DFT results

r²SCAN on r²SCAN+rVV10 geometries run on clean β-Si3N4(0001) surface, N atom (in C10H29N5Ta; bonded to 2 C and Ta, and to Si of the surface; N-C 1.50 to 1.51 Å, N-Ta 2.25 Å, N-surface Si 1.84 Å) of reacted Ta(NMe2)5 (split into C8H23N4Ta (on N and Si), H (on N) and C2H6N (on Si)), 0.67 nm⁻² coverage (remark: the surface is metastable, as it has a lower form; other products may be lower) finished: N Bader charge (ground state) = -1.47 e, Bader charge of N with the core hole (hole charge included) = -1.31 e, adsorbate Bader electron gain in the core-hole state (overstates charge transfer) = 0.20
r²SCAN run on α-gallium nitride, Be(Ga)–H(i), defect charge of 0 finished: 3-atom average QTAIM charge for the lower-valued of 2 kinds of N site 1.9 Å from the defect centre = -1.79 e, N QTAIM charge (single atom, 1.9 Å from the defect centre, higher-valued of 2 site types there) = -1.47 e, average Bader charge of 3 Ga atoms 3.0 Å from the defect center = 1.62 e, average Bader charge of 3 Ga atoms 3.1 Å from the defect center = 1.61 e, average Bader charge of 3 Ga atoms 3.4 Å from the defect center = 1.60 e, net atomic charge from Bader analysis for one N atom 3.5 Å from the center of the defect = -1.64 e
r²SCAN run on added nitrogen atom in amorphous Ta50N32O18, single-cell value, topmost saddle of the optimal percolation path, neighbors Ta (2.01 Å), Ta (2.02 Å), Ta (2.10 Å) (remark: a learned potential made the glass) finished: QTAIM charge on N = -1.49 e, N partial volume (approx.) = 2.4 Å3, displacement of the most displaced host atom (N) = 0.66 Å
r²SCAN on r²SCAN+rVV10 geometries run on hydroxylated monoclinic ZrO2(-111) surface (4.5 bridging OH/nm²), N atom (in C6H17HfN2O; bonded to 2 C and Hf, and to Zr of the surface) of the adsorbed product of the step O-Hf(NEtMe)3* + H2O → O-Hf(NEtMe)2(OH)* + HNEtMe (earlier: Hf(NEtMe)4 binds at O-H and loses NEtMe as HNEtMe), 0.75 nm⁻² coverage (remark: the product may have lower forms) finished: N Bader charge (ground state) = -1.31 e, Bader charge of N with the core hole (hole charge included) = -1.21 e, adsorbate Bader electron gain in the core-hole state (overstates charge transfer) = 0.21
r²SCAN on r²SCAN+rVV10 geometries run on α-cristobalite SiO2(101) with 4.9 Q³ silanols/nm², N atom (in C12H31GaN3; bonded to 2 C and Ga) of reacted Ga(NEt2)3 (turned into C12H31GaN3 (with H from the slab, on O)), 0.61 nm⁻² coverage (remark: other products may be lower) finished: N Bader charge (ground state) = -1.31 e, Bader charge of N with the core hole (hole charge included) = -1.19 e, adsorbate Bader electron gain in the core-hole state (overstates charge transfer) = 0.10
r²SCAN run on wurtzite aluminum nitride, Sc(Al)–Ti(Al), defect charge of +1 finished: net atomic charge from Bader analysis for one N atom 1.2 Å from the center of the defect = -1.98 e, net atomic charge from Bader analysis for one N atom 2.0 Å from the center of the defect = -2.15 e, average Bader charge of 2 N atoms 2.6 Å from the defect center = -2.24 e, average Bader charge of 2 Al atoms 2.7 Å from the defect center = 2.40 e, net atomic charge from Bader analysis for one Al atom 2.8 Å from the center of the defect = 2.40 e, average Bader charge of 2 N atoms 3.0 Å from the defect center = -2.12 e
r²SCAN on r²SCAN+rVV10 geometries run on bare W(110), N atom (bonded to 3 H, and to W of the surface) of intact adsorbed NH3, coverage 0.88 per nm² finished: N Bader charge (ground state) = -1.28 e, Bader charge of N with the core hole (hole charge included) = -1.42 e, adsorbate Bader electron gain in the core-hole state (overstates charge transfer) = 0.47